DFT results

compound & space group & case & method & remark & result & expt. \\
\hline
Ti-V-Fe-Co compound TiVFeCo & F$\bar{4}$3m, cubic & (110)-oriented surface, 6.1 Å film & BEEF-vdW & - & density of states within about 0.2 eV of the Fermi level 0.968 states/eV per atom; spin polarisation near the Fermi level 14.47 %; largest spin moment on one atom 0.997 μB & - \\
LaZn3N3 & P63/mmc & neutral N vacancy (3-fold site), 42-atom cell & HSE06 & doubtful & net spin moment of the cell 0.500 μB; largest spin moment on one atom 0.074 μB & - \\
Ag$_2$NiGaF$_8$ (silver nickel gallium fluoride) & Cmmm, orthorhombic & (010)-oriented surface, 7.4 Å film & r2SCAN & - & mean distance to the nearest neighbour 1.961 Å; distance between the film's outermost nuclei 6.304 Å; shortest distance between two atoms 1.876 Å & - \\
RbGaH2 & Pnma & - & DD-r2SCANH+SOC & - & computed widest gap near the Fermi level 2.740 eV; computed gap between filled and empty levels 2.740 eV & - \\
zircon-type ZrSiO$_4$ & - & zinc on the zirconium site, 1 in 6 & BEEF-vdW & doubtful: the moment doesn't fit the electron count, so bands are partly filled on this k-mesh & net spin moment of the cell 1.786 μB; largest spin moment on one atom 0.152 μB & - \\
Mg$_2$Ir$_2$Si (magnesium iridium silicide) & P4/mbm, tetragonal & (100)-oriented surface, 6.1 Å film & r2SCAN & - & work function 3.91 eV & - \\
SrZnF$_4$ (strontium zinc fluoride) & I4$_1$/a, tetragonal & (001)-oriented surface, 8.7 Å film & r2SCAN & - & surface energy 0.55 J/m² & - \\
L12 Fe$_3$Ge & - & - & PBEsol & - & bulk modulus 211 GPa & - \\
CoSb2-type IrN$_2$ & - & - & MVS & - & computed widest gap near the Fermi level 0.422 eV; computed gap between filled and empty levels 0.422 eV & - \\
LaCoSnN (lanthanum cobalt tin nitride) & P4/nmm, tetragonal & - & PBEsol & - & density of states within about 0.4 eV of the Fermi level 0.754 states/eV per atom; spin polarisation near the Fermi level -26.45 %; largest spin moment on one atom 0.351 μB & - \\
Ir4PtAl5 & P4/mmm & Ge substituting for Al (next to 8 Ir), 1 in 20 & r2SCAN+SOC & - & density of states within about 0.4 eV of the Fermi level 0.216 states/eV per atom & - \\
Cu$_2$GeS$_3$TeZn & Cm & silver atom occupying a copper lattice site, 1 out of 8 & DD-RSH-CAM & - & computed widest gap near the Fermi level 1.322 eV; computed gap between filled and empty levels 1.322 eV & - \\
Ba3Se2Po & P-3m1 & - & PBEsol & - & computed band gap 1.27 eV & - \\
cubic CdO$_2$ & - & neutral vacancy on the cadmium sublattice, 24-atom cell & r2SCAN & doubtful: the moment doesn't fit the electron count, so bands are partly filled on this k-mesh & net spin moment of the cell 1.77 μB; largest spin moment on one atom 0.129 μB & - \\
Cd$_2$ZnSSe$_2$ & P3m1, trigonal & neutral hydrogen interstitial, 36-atom cell, from the pure elements & PBEsol & - & defect formation energy 1.89 eV & - \\
ordered W$_{0.5}$Mo$_{0.5}$Se$_{0.5}$Te$_{1.5}$ & - & neutral vacancy on the tellurium sublattice (site 1 of 3) in a sheet, 36-atom cell & rMS-RPBEl & doubtful & electron affinity 4.04 eV & - \\
Ru-Rh-Al compound Ru$_3$RhAl$_4$ & P4/mmm, tetragonal & zinc on the aluminum site (next to 4 Rh and 4 Ru), 1 in 16 & r2SCAN+SOC & - & density of states within about 0.4 eV of the Fermi level 0.580 states/eV per atom & - \\
NbS$_2$Br$_2$ & - & tellurium on the bromine site in a sheet, 1 in 12 & r2SCAN & - & net spin moment of the cell 1 μB; largest spin moment on one atom 0.508 μB & - \\
ordered NaBr$_{0.5}$Cl$_{0.5}$ & P4/mmm, tetragonal & - & PBEsol & - & mean electronic relative permittivity 2.747; long-wavelength refractive index (mean over directions) 1.657; birefringence (extraordinary less ordinary index) -0.004 & - \\
YB$_6$ (yttrium boride) & Pm$\bar{3}$m, cubic & iridium on the yttrium site, 1 in 4 & optB88-vdW & doubtful: it includes the strain energy of another functional's geometry & substitution energy 5.03 eV & - \\
La$_2$Pd$_4$Ga$_3$Si (lanthanum palladium gallium silicide) & C222, orthorhombic & - & PBEsol & - & density of states within about 0.4 eV of the Fermi level 0.599 states/eV per atom & - \\
Ca3PdAl3Ge2 & P-62m & - & PET-OMAD-S (machine-learned potential) & without LO-TO splitting & top optical phonon 319 cm⁻¹ & - \\
ScVO4 & Cmcm & - & r2SCANh & - & onset of strong absorption (10 per μm) 4.936 eV; reflectance at 589 nm 12.90 %; refractive index at 589 nm 2.121; extinction coefficient at 589 nm 0.000; refractive index at 193 nm 2.363; extinction coefficient at 193 nm 0.975 & - \\
HfZr$_5$NbN$_7$ (hafnium zirconium niobium nitride) & R3m, rhombohedral & neutral vacancy on the zirconium sublattice (site 2 of 5), 42-atom cell & HSE06 & - & density of states within about 0.4 eV of the Fermi level 0.248 states/eV per atom & - \\
Fe-Ni-W compound FeNi$_2$W & P4/mmm, tetragonal & - & PET-OMat-S (machine-learned potential) & - & energy of formation 0.00 eV per atom & - \\
In4Sc2Ag5Pd & I4mm & - & PBEsol & - & density of states within about 0.4 eV of the Fermi level 0.354 states/eV per atom; energy of mixing from In2ScPd3 and In2ScAg3 in the P4/mmm structure -11.97 meV/atom & - \\
V-Cu compound VCu$_2$ & P6/mmm, hexagonal & (10$\bar{1}$0)-oriented surface, 10.7 Å film & OFR2 & doubtful: it includes the strain energy of another functional's geometry & surface energy 2.58 J/m² & - \\
BaZnBiSb (barium zinc bismuth antimonide) & C2/m, monoclinic & neutral carbon interstitial, 32-atom cell, from the pure elements & PBEsol & - & defect formation energy 4.30 eV & - \\
ZrRuI$_6$ (zirconium ruthenium iodide) & P31m, trigonal & neutral ruthenium self-interstitial, 24-atom cell, from the pure elements & LDA & doubtful: it includes the strain energy of another functional's geometry & defect formation energy 2.42 eV & - \\
ordered HfS$_{0.75}$Se$_{1.25}$ & Pm, monoclinic & neutral vacancy on the selenium sublattice (site 2 of 5), 24-atom cell & optB88-vdW & doubtful: the moment doesn't fit the electron count, so bands are partly filled on this k-mesh & net spin moment of the cell 1.732 μB; largest spin moment on one atom 0.410 μB & - \\
FeCo4Ni4 & I4/mmm & (001) surface, 3.5 Å film & r2SCAN & - & net moment 1.62 μB per atom & - \\
Al2Te3 & I41md & Zn substituting for Al, 1 in 12 & HSE06 & - & computed widest gap near the Fermi level 2.087 eV; computed gap between filled and empty levels 0.000 eV & undoped Al2Te3 (phase not stated): band gap = 2.5 eV \\